When Al2MgTe4 in I-42m is calculated with the study of doping limits (r2SCAN+rVV10, against HSE06's band edges), the p-type pinning energy relative to the VBM is 0.73 eV, the n-type dopability limit below the conduction-band minimum (CBM) is 0.55 eV and the lesser of the p-type doping limit above E_V and the n-type doping limit below E_C is 0.55 eV.
When Ca39RuO40 in P4/m is calculated with the study of doping limits (r2SCAN, against HSE06's band edges), the p-type pinning energy relative to the VBM is -0.69 eV and the n-type dopability limit below the conduction-band minimum (CBM) is 2.79 eV.
When GeNb2Te4 in P-1 is calculated with the study of doping limits (r2SCAN+rVV10, against HSE06's band edges), the p-type pinning energy relative to the VBM is -1.13 eV and the n-type dopability limit below the conduction-band minimum (CBM) is -0.68 eV.
When RbAlTe2 in I4/mcm is calculated with the study of doping limits (r2SCAN, against HSE06's band edges), the p-type pinning energy relative to the VBM is -0.32 eV, the n-type dopability limit below the conduction-band minimum (CBM) is 0.78 eV and the max(n-type doping limit below CBM, p-type doping limit above VBM) is 0.78 eV.